Computed values

When a 2D form of CdI2-type magnesium iodide (layer number N = 1) is calculated with r²SCAN+D3(BJ), the EA is 2.4 eV.

When a neutral F vacancy in fluorite SrF2 (space group Fm-3m) (24-atom cell) is calculated with RPBE, the theoretical largest eigenvalue gap in the neighborhood of the Fermi level is 5.540 eV and the theoretical E_gap (HOMO-LUMO) is 0.718 eV.

When ScCu2GaO4 (space group P-3m1) is calculated with PBEsol0, the theoretical largest eigenvalue gap in the neighborhood of the Fermi level is 3.117 eV and the theoretical E_gap (HOMO-LUMO) is 3.117 eV.

We ran WC on the (110) surface of chalcopyrite MgSiAs2 (space group I-42d) (8.4 Å film) and found that its ionisation energy is 5.1 eV.

When the (100) facet of RuNbO4 (space group Cmmm) (t_film = 9.7 Å) is calculated with GGA-PBEsol, the nearest-neighbor distance averaged over all atoms is 1.944 angstrom, the vertical distance between the film's topmost and bottommost nuclei is 8.894 angstrom and the closest atom–atom distance is 1.835 angstrom.

We ran GGA-PBEsol on the (010) facet of Ni2GeSi (space group P21/m) (t_film = 3.4 Å) and found that its density of states N(E) averaged over approximately E_F ± 0.2 eV is 0.613 states/eV per atom.

We ran r2SCAN meta-GGA on the (110) facet of CsCl-type YIr (t_film = 9.6 Å) (remark: doubtful) and found that its workfunction is 3.7 eV.

When a 2D form of Ge4Se3Te (space group Cmc21) (layer number N = 1) is calculated with LAK, the theoretical E_gap is 1.1 eV.